Q: What does BEEF-vdW give for Ag7 In6 (10-11) (space group R-3m) (14.4 Å film)?
A: The electronic DOS in a window of about ±0.2 eV centered on the Fermi energy is 0.282 states/eV per atom.

Task: estimate the r2SCAN+D3(BJ) result for Bi2 La6 Zn1 (space group P-62m).
Answer: electronic DOS in a window of about ±0.2 eV centered on the Fermi energy 1.330 states/eV per atom

Q: What does r2SCAN+rVV10 give for the (10-10) surface of AgMnSe2 (space group P-3m1) (6.5 Å film)?
A: The electronic DOS in a window of about ±0.2 eV centered on the Fermi energy is 0.346 states/eV per atom, the near-E_F spin polarization is 99.54 % and the highest spin moment of any atom is 4.110 μ_B.

Task: estimate the r2SCAN+SOC result for Au1 Ir1 Sn4 (101) (space group P4/mmm) (3.8 Å film) (remark: doubtful).
Answer: electronic DOS in a window of about ±0.2 eV centered on the Fermi energy 0.735 states/eV per atom

Q: What does GGA-PBEsol give for Al1 Ge2 V8 (001) (space group C2/m) (11.2 Å film)?
A: The electronic DOS in a window of about ±0.2 eV centered on the Fermi energy is 0.939 states/eV per atom, the near-E_F spin polarization is -0.08 % and the highest spin moment of any atom is 1.401 μ_B.

Q: What does r²SCAN give for cobalt monoboride (CoB) (space group I41/amd)?
A: The electronic DOS in a window of about ±0.2 eV centered on the Fermi energy is 0.628 states/eV per atom.

Task: estimate the HISS+SOC result for the (110) surface of ZrGe (space group Pnma) (6.8 Å film).
Answer: electronic DOS in a window of about ±0.2 eV centered on the Fermi energy 0.399 states/eV per atom

Task: estimate the r2SCAN+D3(BJ)+SOC result for Ca3 La4 (101) (space group I4/mmm) (7.4 Å film) (remark: doubtful).
Answer: electronic DOS in a window of about ±0.2 eV centered on the Fermi energy 1.515 states/eV per atom